DFT results

## InGaPAs (Pc, no. 7), ordered P1 structure with 50% unlike-atom pairs
GGA-PBE results
crystal density: 4.832 g/cc
mean nearest-neighbour distance: 2.459 Å
length of lattice vector a: 7.147 Å
b: 8.290 Å
c-axis length: 7.147 Å
interaxial angle β in the conventional cell: 109.5 degrees

## BaSc2HfO6 (P4/mmm)
GGA-PBEsol results
crystal density: 6.593 g/cc
mean nearest-neighbour distance: 2.127 Å
length of lattice vector a: 3.948 Å
c-axis length: 8.107 Å
average distance from the Sc site to its 6 nearest neighbors: 2.014 Å

## YAuS2O8 (Amm2, no. 38)
LDA results
crystal density: 4.862 g/cc
mean nearest-neighbour distance: 1.578 Å
length of lattice vector a: 6.284 Å
b: 6.967 Å
c-axis length: 7.457 Å
average distance from the Au site to its 2 nearest neighbors: 2.037 Å

## elemental sodium (C2/m, no. 12)
GGA-PBEsol results
crystal density: 1.051 g/cc
length of lattice vector a: 6.457 Å
b: 3.718 Å
interaxial angle β in the conventional cell: 103.7 degrees
measured: Na (β, bcc, Im-3m): density = 0.97 g/cm³ (293 K)